Compound & Case & Method & Perpendicular height of rhodium measured from the outermost atoms of the clean surface [Å] & Rh offset from the lattice site [Å] & Closest rhodium–silicon contact distance [Å] & Closest rhodium–iridium contact distance [Å] & QTAIM charge of Rh [e] & Maximum host-atom displacement Δr$_{max}$ [Å] \\
\hline
one rhodium atom incorporated on the iridium sublattice of IrSi at 0.6 Å below the silicon-terminated (011) face & lattice constants ordered b < a < c & rev-vdW-DF2 & -0.57 & 0.03 & 2.37 & 2.80 & -0.81 & 0.06 \\